Computed values

| Crystal | Symmetry | System | Functional | Result | measured |
|---|---|---|---|---|---|
| iron pyroborate | P-1 | - | r²SCAN+U | ρ_calc 3.88 g/cm^3; E_compound − E_competing phases 8 meV per atom | - |
| GaSr2GeN | P2_1/m | - | DFT-r2SCAN | ρ_calc 4.71 g/cm^3; E_compound − E_competing phases -57 meV per atom; cohesive energy 3.83 eV atom⁻¹ | - |
| AlSiCN | P3m1 | - | DFT-r2SCAN | ρ_calc 3.24 g/cm^3; E_compound − E_competing phases 38 meV per atom; cohesive energy 6.09 eV atom⁻¹ | - |
| Zn2Na4Cs2O5 | P4_2/mnm | - | r²SCAN+rVV10 | ρ_calc 4.32 g/cm^3; E_compound − E_competing phases 41 meV per atom; cohesive energy 3.30 eV atom⁻¹ | - |
| BaUS3 | Pnma | - | DFT-r2SCAN | ρ_calc 5.50 g/cm^3; E_compound − E_competing phases -4 meV per atom; cohesive energy 5.41 eV atom⁻¹ | density = 5.6 g/cm³ (GdFeO3 type, X-ray density, X-ray powder diffraction) |
| Bi4GeTe7 | P-3m1 | - | r²SCAN+rVV10 | ρ_calc 7.44 g/cm^3; E_compound − E_competing phases 11 meV per atom; cohesive energy 2.87 eV atom⁻¹ | density = 7.638 g/cm³ (trigonal, from X-ray cell) |
| CoZrP | Pnma | - | DFT-r2SCAN | ρ_calc 7.27 g/cm^3; E_compound − E_competing phases -66 meV per atom; cohesive energy 5.74 eV atom⁻¹; N(E_F) 0.14 per eV per atom | - |
| cubic Laves phase Rh2Sr | - | - | DFT-r2SCAN | ρ_calc 8.56 g/cm^3; E_compound − E_competing phases -57 meV per atom; cohesive energy 4.49 eV atom⁻¹; N(E_F) 0.77 per eV per atom | density = 8.605 g/cm³ (Cu2Mg type (C15)) |
| Ti6Zn3Li3O16 | P2_1 | - | r²SCAN+U | ρ_calc 4.28 g/cm^3; E_compound − E_competing phases 6 meV per atom | - |
| Zr3Li5Se8 | R-3m | - | r²SCAN+rVV10 | ρ_calc 4.85 g/cm^3; E_compound − E_competing phases 19 meV per atom; cohesive energy 4.51 eV atom⁻¹; N(E_F) 0.29 per eV per atom | - |
| potassium dititanate | C2/m | - | DFT-r2SCAN | ρ_calc 3.01 g/cm^3; E_compound − E_competing phases 0 meV per atom; cohesive energy 5.72 eV atom⁻¹ | - |
| MnMgO3 ilmenite | - | - | DFT-r2SCAN | ρ_calc 4.39 g/cm^3; E_compound − E_competing phases -6 meV per atom; cohesive energy 5.15 eV atom⁻¹ | - |
| V2SiO5 | Fddd | - | r²SCAN+U | ρ_calc 3.88 g/cm^3; E_compound − E_competing phases -11 meV per atom | - |
| Au3BaGe | P4/nmm | - | DFT-r2SCAN | ρ_calc 11.32 g/cm^3; E_compound − E_competing phases -42 meV per atom; cohesive energy 3.82 eV atom⁻¹; N(E_F) 0.49 per eV per atom | - |
| Zn3AuCa2 | Cm | - | DFT-r2SCAN | ρ_calc 6.28 g/cm^3; E_compound − E_competing phases 9 meV per atom; cohesive energy 2.48 eV atom⁻¹; N(E_F) 0.55 per eV per atom | - |
| VAgCl5 | P-1 | - | DFT-r2SCAN | ρ_calc 3.32 g/cm^3; E_compound − E_competing phases 11 meV per atom; cohesive energy 3.19 eV atom⁻¹ | - |
| Co2YB6 | Immm | - | DFT-r2SCAN | ρ_calc 5.71 g/cm^3; E_compound − E_competing phases 38 meV per atom; cohesive energy 6.07 eV atom⁻¹; N(E_F) 0.26 per eV per atom | - |
| ZrGeSb | P4/nmm | - | DFT-r2SCAN | ρ_calc 7.46 g/cm^3; E_compound − E_competing phases 3 meV per atom; cohesive energy 4.68 eV atom⁻¹; N(E_F) 0.32 per eV per atom | - |
| In2CdSiAs4 | I-4 | - | DFT-r2SCAN | ρ_calc 5.31 g/cm^3; E_compound − E_competing phases 22 meV per atom; cohesive energy 3.03 eV atom⁻¹ | - |
| NiK2H5 | P4/mmm | - | DFT-r2SCAN | ρ_calc 1.92 g/cm^3; E_compound − E_competing phases 6 meV per atom; cohesive energy 2.52 eV atom⁻¹ | - |
| Ca6N3I2F | P-3m1 | - | DFT-r2SCAN | ρ_calc 3.81 g/cm^3; E_compound − E_competing phases 26 meV per atom; cohesive energy 4.17 eV atom⁻¹ | - |
| BaLi4As2 | R-3m | - | r²SCAN+rVV10 | ρ_calc 3.65 g/cm^3; E_compound − E_competing phases -13 meV per atom; cohesive energy 3.11 eV atom⁻¹ | - |
| Mn6ZnGaN2 | Fm-3m | - | DFT-r2SCAN | ρ_calc 6.73 g/cm^3; E_compound − E_competing phases 1 meV per atom; cohesive energy 3.71 eV atom⁻¹; N(E_F) 0.38 per eV per atom | - |
| cubic PbTiO3 | Pm-3m | - | DFT-r2SCAN | ρ_calc 8.26 g/cm^3; E_compound − E_competing phases 30 meV per atom; cohesive energy 5.72 eV atom⁻¹ | PbTiO3 (P4mm): density = 7.94 g/cm³ |
| CaCuP | P63/mmc | - | DFT-r2SCAN | ρ_calc 4.07 g/cm^3; E_compound − E_competing phases -131 meV per atom; cohesive energy 4.12 eV atom⁻¹; N(E_F) 0.04 per eV per atom | - |
| ReIrBe | Ima2 | no spin | DFT-r2SCAN | ρ_calc 17.82 g/cm^3; cohesive energy 6.42 eV atom⁻¹; N(E_F) 0.63 per eV per atom | - |
| Sc3AsTe3 | I4_132 | - | r²SCAN+rVV10 | ρ_calc 5.30 g/cm^3; E_compound − E_competing phases 20 meV per atom; cohesive energy 4.77 eV atom⁻¹; N(E_F) 0.07 per eV per atom | - |
| CrLaGe3 | P6_3/mmc | - | DFT-r2SCAN | ρ_calc 6.86 g/cm^3; E_compound − E_competing phases 4 meV per atom; cohesive energy 4.31 eV atom⁻¹; N(E_F) 0.27 per eV per atom | - |
| rutile iridium oxide | - | - | DFT-r2SCAN | ρ_calc 11.70 g/cm^3; E_compound − E_competing phases -246 meV per atom; cohesive energy 5.22 eV atom⁻¹; N(E_F) 0.47 per eV per atom | density = 11.7 g/cm³ (tetragonal, 298 K), cohesive energy = 4.6736 eV per atom (tetragonal, 0 K) |
| Zr4TaAl3 | I4/mcm | - | DFT-r2SCAN | ρ_calc 6.53 g/cm^3; E_compound − E_competing phases 37 meV per atom; cohesive energy 5.60 eV atom⁻¹; N(E_F) 0.60 per eV per atom | - |
| Al2V2O7 | C2/c | - | r²SCAN+U | ρ_calc 3.54 g/cm^3; E_compound − E_competing phases 80 meV per atom | - |
| InMg2BiO6 | R3 | - | DFT-r2SCAN | ρ_calc 6.61 g/cm^3; E_compound − E_competing phases -4 meV per atom; cohesive energy 4.51 eV atom⁻¹ | - |